Computed values

DFT (PBEsol) run on tetragonal WO3 [P4/mmm], neutral W vacancy defect (v_W), under -1% of biaxial strain in the (001) plane, 32-atom cell, W-rich (remark: doubtful) finished: defect formation enthalpy ΔHf = 17.80 eV
DFT (PBE) run on TiN, neutral Ti vacancy defect (v_Ti), 32-atom cell, N-rich finished: defect formation enthalpy ΔHf = -0.07 eV
rVV10 run on monoclinic Mo4S3Te5 [Cm], neutral Te vacancy defect (v_Te) (site 2 of 5), 24-atom cell, from the pure elements finished: defect formation enthalpy ΔHf = 2.48 eV
PET-OMAD-S (machine-learned potential) run on TaC [P63mc], neutral Ta vacancy (site 1 of 2), 32-atom cell, Ta-rich finished: defect formation enthalpy ΔHf = 4.30 eV
vdW-DF-C09 run on cubic Ni4TaTi [F-43m], neutral Ti vacancy defect (v_Ti), 24-atom cell, from the pure elements (remark: doubtful: it includes the strain energy of another functional's geometry) finished: defect formation enthalpy ΔHf = 2.85 eV
PW91 run on ilmenite-type MgGeO3 [R-3], neutral Mg vacancy, 40-atom cell, from the pure elements (remark: doubtful: it includes the strain energy of another functional's geometry) finished: defect formation enthalpy ΔHf = 8.91 eV
DFT (PBEsol) run on tetragonal TiPbO3 [P4mm], neutral Pb vacancy defect (v_Pb), under +2% of biaxial strain in the (001) plane, 40-atom cell, from the pure elements finished: defect formation enthalpy ΔHf = 4.52 eV
DFT (r2SCAN) run on tetragonal RuWN [P4/nmm], neutral Ru vacancy defect (v_Ru), 24-atom cell, from the pure elements finished: defect formation enthalpy ΔHf = 1.63 eV